Calculated properties

amorphous In-Zn oxide (In:Zn = 1:3), O atom (bonded to 4 Zn; 3.19 Å from the defect) at interstitial H (charge -1; as a hydroxyl; nearest metals Zn at 2.2 Å, In at 2.4 Å, Zn at 2.5 Å, In at 2.6 Å and Zn at 2.6 Å) by LAK on r2SCAN geometries (remark: such values missed their lab check; a learned potential made the glass; it may ionize in a larger cell; metals trap two of the electrons, and in HSE06 such forms are almost never as stable as charge +1; includes a lasting rearrangement of the glass) → quadrupole coupling C_Q of ¹⁷O 3.64 MHz
InGaZnO4 in the amorphous state, O atom (bonded to 2 In and 1 Ga; 3.48 Å from the defect) at an O vacancy holding one H (charge -1; as H on metal; the missing O was bonded to 3 In and 1 Ga; nearest metals Ga at 1.5 Å, Zn at 1.9 Å, Ga at 2.2 Å, Zn at 3.2 Å and Ga at 3.3 Å) by DFT-r2SCAN (remark: such values missed their lab check; a learned potential made the glass; metals trap two of the electrons, and in HSE06 such forms are almost never as stable as charge +1) → quadrupole coupling C_Q of ¹⁷O 5.41 MHz, field-gradient asymmetry η 0.51
non-crystalline In-Ga oxide of metal composition In:Ga = 1:1, O atom (bonded to 2 In and 1 Ga at 1.88 to 2.09 Å), defect-free, melt-quenched sample 1 by HSE06 on r2SCAN geometries (remark: such values missed their lab check; a learned potential made the glass; the sign means little, as η is near 1) → quadrupole coupling C_Q of ¹⁷O 5.27 MHz
non-crystalline In-Ga oxide of metal composition In:Ga = 1:2, O atom (bonded to 1 In and 2 Ga; 3.21 Å from the defect) at an O vacancy (charge +2; the missing O was bonded to 1 In and 2 Ga; nearest metals Ga at 1.8 Å, Ga at 2.2 Å, In at 2.7 Å, Ga at 3.5 Å and Ga at 3.5 Å) by LAK on r2SCAN geometries (remark: such values missed their lab check; a learned potential made the glass; includes a lasting rearrangement of the glass) → quadrupole coupling C_Q of ¹⁷O 5.92 MHz
amorphous oxide with a metal composition of In:Ga:Zn = 4:2:3, O atom (bonded to 1 In, 1 Ga and 1 Zn; 2.88 Å from the defect) at an O vacancy holding one H (charge +1; as H on metal; the missing O was bonded to 1 In, 1 Ga and 2 Zn; nearest metals Ga at 1.7 Å, Zn at 2.1 Å, In at 2.5 Å, Zn at 2.8 Å and Zn at 3.5 Å) by LAK on r2SCAN geometries (remark: such values missed their lab check; a learned potential made the glass) → quadrupole coupling C_Q of ¹⁷O 5.30 MHz
amorphous In-Ga-Zn oxide (In:Ga:Zn = 1:2:1), O atom (neighbours Ga at 1.85 Å (which has 4 O), Zn at 1.95 Å (4 O), In at 2.09 Å (4 O); 3.35 Å from the defect) at an O vacancy (charge 0; the missing O was bonded to 1 In, 2 Ga and 1 Zn; nearest metals Ga at 1.6 Å, In at 1.6 Å, Zn at 1.9 Å, Ga at 3.2 Å and Ga at 3.2 Å) by DFT-r2SCAN (remark: such values missed their lab check; a learned potential made the glass; includes a lasting rearrangement of the glass) → quadrupole coupling C_Q of ¹⁷O 5.10 MHz, field-gradient asymmetry η 0.46
amorphous oxide with a metal composition of In:Ga:Zn = 2:3:1, O atom (bonded to 1 In, 1 Ga and 2 Zn at 1.88 to 2.15 Å), defect-free, melt-quenched sample 1 by DFT-r2SCAN (remark: such values missed their lab check; a learned potential made the glass) → quadrupole coupling C_Q of ¹⁷O 3.12 MHz, field-gradient asymmetry η 0.80
amorphous In-Ga-Zn oxide (In:Ga:Zn = 1:3:6), O atom (bonded to 4 Zn; 3.67 Å from the defect) at an O vacancy holding one H (charge +1; as H on metal; the missing O was bonded to 1 Ga and 3 Zn; nearest metals Zn at 1.8 Å, Zn at 1.9 Å, Zn at 2.3 Å, Ga at 2.8 Å and Zn at 3.3 Å) by HSE06 on r2SCAN geometries (remark: such values missed their lab check; a learned potential made the glass) → quadrupole coupling C_Q of ¹⁷O 2.72 MHz
In2O3 in the amorphous state, O atom (bonded to 4 In; to 5 In without the defect; 2.97 Å from the defect) at an O vacancy (charge +2; the missing O was bonded to 3 In; nearest metals In at 2.1 Å, In at 2.5 Å, In at 3.3 Å, In at 3.4 Å and In at 3.5 Å) by LAK on r2SCAN geometries (remark: such values missed their lab check; a learned potential made the glass; includes a lasting rearrangement of the glass) → quadrupole coupling C_Q of ¹⁷O 2.00 MHz
amorphous oxide with a metal composition of In:Ga:Zn = 2:2:1, O atom (bonded to 3 In and 1 Ga at 1.95 to 2.48 Å), defect-free, melt-quenched sample 7 by DFT-r2SCAN (remark: such values missed their lab check; a learned potential made the glass) → quadrupole coupling C_Q of ¹⁷O 3.45 MHz, field-gradient asymmetry η 0.53
non-crystalline In-Zn oxide of metal composition In:Zn = 1:2, O atom (bonded to 1 In and 3 Zn; 3.22 Å from the defect) at an O vacancy holding one H (charge +1; as H on metal; the missing O was bonded to 1 In and 2 Zn; nearest metals Zn at 1.9 Å, In at 2.0 Å, Zn at 2.0 Å, In at 3.2 Å and Zn at 3.3 Å) by DFT-r2SCAN (remark: such values missed their lab check; a learned potential made the glass) → quadrupole coupling C_Q of ¹⁷O -1.89 MHz, field-gradient asymmetry η 0.25
amorphous In-Zn oxide (In:Zn = 2:1), O atom (bonded to 3 In and 1 Zn at 2.08 to 2.25 Å), defect-free, quenched sample 2 by LAK on r2SCAN geometries (remark: such values missed their lab check; a learned potential made the glass) → quadrupole coupling C_Q of ¹⁷O -2.01 MHz